{"formula": "tetragonal Ta2SiC", "sg": "P4/mmm, No. 123", "xc": "DFT (r2SCAN)", "transverse speed of sound in a polycrystal [km/s]": 3.256, "elastic Debye temperature [K]": 447.3}
{"formula": "rhombohedral BiSbSeTe2", "sg": "R3m, No. 160", "xc": "PBE+D3(BJ)", "formation energy [eV per atom]": -0.25}